Calculated properties

When Ac₃AsS₃ (213̄1) [R3c, no. 161] is calculated with r2SCAN (remark: may be polar), the surface energy is 0.89 J/m2.
We ran r2SCAN on Rb₂CdSnS₄ (111̄) [C2/c, no. 15] and found that its surface energy is 0.30 J/m2.
We ran r2SCAN on Ba₅Au₆ (131) [Cmmm, no. 65] and found that its surface energy is 0.47 J/m2.
When LiCd₂AlTe₄ (103) [I4̄, no. 82] is calculated with r2SCAN, the surface energy is 0.39 J/m2.
We ran r2SCAN on CsCuThSe₃ (011) [Cmcm, no. 63] and found that its surface energy is 0.42 J/m2.
When a (015)-oriented surface of cobalt aluminide (CoAl) [Imma, no. 74] is calculated with r2SCAN, the surface energy is 2.27 J/m2.
When ScHf₅Pd₁₆Si₇ (100) [Pmm2, no. 25] is calculated with r2SCAN, the surface energy is 1.71 J/m2.
We ran r2SCAN on Ag₃V(SO₄)₃ (110) [P1̄, no. 2] and found that its surface energy is 0.56 J/m2.
When Co₃Si (001) [Cmcm, no. 63] is calculated with r2SCAN, the surface energy is 2.37 J/m2.
When MnIrGa (101̄2) [P6₃/mmc, no. 194] is calculated with r2SCAN, the surface energy is 1.40 J/m2.
When the (131) surface of PtRuP8F24 [Amm2] is calculated with r2SCAN+rVV10 (remark: perhaps lowered by a distortion), the surface energy is 0.10 J/m2.
We ran r2SCAN on InGaTeO₆ (112̄0) [P321, no. 150] and found that its surface energy is 1.23 J/m2.
When AgSi₂P₃ (010) [Cc, no. 9] is calculated with r2SCAN, the surface energy is 0.78 J/m2.
When Ti₄Fe₃Co (022̄1) [R3̄m, no. 166] is calculated with r2SCAN, the surface energy is 2.64 J/m2.
When TlGa₃Mo₃O₁₁ (101̄1) [P6₃mc, no. 186] is calculated with r2SCAN (remark: may be polar), the surface energy is 1.80 J/m2.
We ran PBEsol on La₃Mg₃Ni₂Al (101̄0) [P6̄2m, no. 189] (treated as non-magnetic) and found that its surface energy is 0.98 J/m2.
We ran r2SCAN on Cu₂Ga (101̄1) [P6̄2m, no. 189] (alt. termination) and found that its surface energy is 1.07 J/m2.
When the (111) surface of Ru4ZnGa2Sn [P4/mmm] is calculated with r2SCAN+rVV10, the surface energy is 2.08 J/m2.
We ran r2SCAN+rVV10 on a (013̄)-oriented surface of diphosphorus trioxide (P₂O₃) [P1̄, no. 2] and found that its surface energy is 0.86 J/m2.
We ran r2SCAN+rVV10 on the (010) surface of Al5Sb3Te3 [I212121] and found that its surface energy is 0.67 J/m2.
When TlZr₂AsSe₂ (0001) [P6̄m2, no. 187] is calculated with r2SCAN+rVV10, the surface energy is 0.39 J/m2.
We ran r2SCAN on ordered Co₃Ge₀.₅Si₀.₅ (001) [P4/mmm, no. 123] and found that its surface energy is 2.17 J/m2.
We ran r2SCAN on the (0001) surface of skippenite (Bi2TeSe2) [R-3m] and found that its surface energy is 0.04 J/m2.
We ran r2SCAN on C49 titanium digermanide (021) and found that its surface energy is 1.06 J/m2.
We ran r2SCAN on the (110) surface of Ni2TiIn [Fm-3m] (no spin) and found that its surface energy is 1.65 J/m2.
We ran r2SCAN on Bi₃SbO₈ (111̄) [P1̄, no. 2] and found that its surface energy is 0.75 J/m2.
We ran r2SCAN on β-cuprous selenide (210) (remark: perhaps lowered by a distortion) and found that its surface energy is 0.07 J/m2.
When the (01-13) surface of Ti2C [P-3m1] is calculated with r2SCAN, the surface energy is 2.12 J/m2.
We ran r2SCAN on the (311) surface of HgAl2S4 [Fd-3m] and found that its surface energy is 0.51 J/m2.
When the (11-2) surface of NaLa2SbO6 [P21/c] is calculated with r2SCAN, the surface energy is 1.12 J/m2.
When the (001) surface of Pt4CuAl [Cm] is calculated with r2SCAN, the surface energy is 1.29 J/m2.
When the (101) surface of AcCuSb2 [P4/nmm] is calculated with r2SCAN+rVV10, the surface energy is 0.85 J/m2.